Calculated properties

compound, space group, method, result
double perovskite IrLiNd2O6, -, r2SCAN, Vzz(Ir) 24.3 ×10²¹ V/m²; asymmetry parameter η of the Ir EFG tensor 0.20
B2Ir2La3N3, No. 139, r2SCAN, Vzz(Ir) 53.2 ×10²¹ V/m²; asymmetry parameter η of the Ir EFG tensor 0.00; magnitude of the Ir quadrupole coupling constant 1051 MHz; position of the highest-frequency peak in the iridium NQR spectrum 525 MHz; Vzz(B) -1.20 ×10²¹ V/m²
Cu2HgSnTe2S2, C2, r²SCAN+rVV10, Vzz(Hg) -3.82 ×10²¹ V/m²; asymmetry parameter η of the Hg EFG tensor 0.09
Au4BaSr8, No. 12, r2SCAN, Vzz(Ba) 1.11 ×10²¹ V/m²; asymmetry parameter η of the Ba EFG tensor 0.27; magnitude of the Ba quadrupole coupling constant 6.33 MHz; position of the highest-frequency peak in the barium NQR spectrum 3.21 MHz
BaGe2Ir2, No. 139, r2SCAN, Vzz(Ir) 10.6 ×10²¹ V/m²; asymmetry parameter η of the Ir EFG tensor 0.00
AuCaNiSi2, No. 119, r2SCAN, Vzz(Si) -1.11 ×10²¹ V/m²; asymmetry parameter η of the Si EFG tensor 0.33
AuSnZnZr, No. 47, r2SCAN, Vzz(Au) 18.0 ×10²¹ V/m²; asymmetry parameter η of the Au EFG tensor 0.20
AlPt2Sc2, No. 15, r2SCAN, Vzz(Pt) 29.8 ×10²¹ V/m²; asymmetry parameter η of the Pt EFG tensor 0.66
Pt2Sc5, No. 72, r2SCAN, Vzz(Pt) 20.3 ×10²¹ V/m²; asymmetry parameter η of the Pt EFG tensor 0.42
double perovskite IrNaNd2O6, -, r2SCAN, Vzz(Ir) 28.0 ×10²¹ V/m²; asymmetry parameter η of the Ir EFG tensor 0.14
Ir2NiV, No. 123, r2SCAN, Vzz(Ir) 12.8 ×10²¹ V/m²; asymmetry parameter η of the Ir EFG tensor 0.06; magnitude of the Ir quadrupole coupling constant 253 MHz; position of the highest-frequency peak in the iridium NQR spectrum 127 MHz
PdPtTi2, No. 65, r2SCAN, Vzz(Pt) -6.42 ×10²¹ V/m²; asymmetry parameter η of the Pt EFG tensor 0.50
Ga4La3Pt2, No. 12, r2SCAN, Vzz(Pt) 53.2 ×10²¹ V/m²; asymmetry parameter η of the Pt EFG tensor 0.09
Au4Mg2YZr, No. 123, r2SCAN, Vzz(Au) 4.83 ×10²¹ V/m²; asymmetry parameter η of the Au EFG tensor 0.82; magnitude of the Au quadrupole coupling constant 63.9 MHz; position of the highest-frequency peak in the gold NQR spectrum 35.3 MHz
AuBaInPt, No. 160, r2SCAN, Vzz(Pt) 20.3 ×10²¹ V/m²; asymmetry parameter η of the Pt EFG tensor 0.00
Al2AuCrIr2Ti2, No. 115, r2SCAN, Vzz(Au) 2.66 ×10²¹ V/m²; asymmetry parameter η of the Au EFG tensor 0.00; magnitude of the Au quadrupole coupling constant 35.1 MHz; position of the highest-frequency peak in the gold NQR spectrum 17.6 MHz
Au2Mg2Pd3, No. 12, r2SCAN, Vzz(Au) 11.3 ×10²¹ V/m²; asymmetry parameter η of the Au EFG tensor 0.06
ZrIrAl, Pnma, r2SCAN, Vzz(Ir) 27.9 ×10²¹ V/m²; asymmetry parameter η of the Ir EFG tensor 0.78
Ba5CaGa4, No. 12, r2SCAN, Vzz(Ca) 6.06 ×10²¹ V/m²; asymmetry parameter η of the Ca EFG tensor 0.42; magnitude of the Ca quadrupole coupling constant 5.97 MHz; position of the highest-frequency peak in the calcium NQR spectrum 1.26 MHz
La2AuSb4, P-4m2, r²SCAN+rVV10, Vzz(Au) 6.29 ×10²¹ V/m²; asymmetry parameter η of the Au EFG tensor 0.00
Ge4Ir2Ni, No. 12, r2SCAN, Vzz(Ir) 14.1 ×10²¹ V/m²; asymmetry parameter η of the Ir EFG tensor 0.52
TlHg2MnCl8, P-1, r²SCAN+U+rVV10, Vzz(Mn) 0.92 ×10²¹ V/m²; asymmetry parameter η of the Mn EFG tensor 0.83; magnitude of the Mn quadrupole coupling constant 7.38 MHz; position of the highest-frequency peak in the manganese NQR spectrum 2.01 MHz
Au3CaPd2, No. 191, r2SCAN, Vzz(Au) 22.8 ×10²¹ V/m²; asymmetry parameter η of the Au EFG tensor 0.99; magnitude of the Au quadrupole coupling constant 302 MHz; position of the highest-frequency peak in the gold NQR spectrum 174 MHz
LaAuZn11, C2/m, r2SCAN, Vzz(Au) -4.32 ×10²¹ V/m²; asymmetry parameter η of the Au EFG tensor 0.99
Ir2ScSi2, No. 139, r2SCAN, Vzz(Ir) 2.14 ×10²¹ V/m²; asymmetry parameter η of the Ir EFG tensor 0.00
Au2MgY, No. 123, r2SCAN, Vzz(Au) -6.17 ×10²¹ V/m²; asymmetry parameter η of the Au EFG tensor 0.00; magnitude of the Au quadrupole coupling constant 81.7 MHz; position of the highest-frequency peak in the gold NQR spectrum 40.8 MHz
AuNSr4, No. 88, r2SCAN, Vzz(Au) 8.61 ×10²¹ V/m²; asymmetry parameter η of the Au EFG tensor 0.00
CuHfPdPt, No. 119, r2SCAN, Vzz(Hf) -8.32 ×10²¹ V/m²; magnitude of the Hf quadrupole coupling constant 678 MHz; position of the highest-frequency peak in the hafnium NQR spectrum 145 MHz
BiIrO6Y, No. 163, r2SCAN, Vzz(Bi) -4.26 ×10²¹ V/m²; magnitude of the Bi quadrupole coupling constant 43.5 MHz; position of the highest-frequency peak in the bismuth NQR spectrum 7.24 MHz
AgAu2Pt3, No. 164, r2SCAN, Vzz(Au) -2.84 ×10²¹ V/m²; asymmetry parameter η of the Au EFG tensor 0.00; magnitude of the Au quadrupole coupling constant 37.6 MHz; position of the highest-frequency peak in the gold NQR spectrum 18.8 MHz
PdPtGa, Pnma, r2SCAN, Vzz(Pt) -12.8 ×10²¹ V/m²; asymmetry parameter η of the Pt EFG tensor 0.42
F6Hg2Re, No. 65, r²SCAN+rVV10, Vzz(Hg) -24.3 ×10²¹ V/m²; asymmetry parameter η of the Hg EFG tensor 0.06; magnitude of the Hg quadrupole coupling constant 228 MHz; position of the highest-frequency peak in the mercury NQR spectrum 114 MHz